Task: estimate the HSE06 result for tetragonal Tl3TaSe2S2 (space group No. 113).
Answer: computed lowest direct bandgap 2.99 eV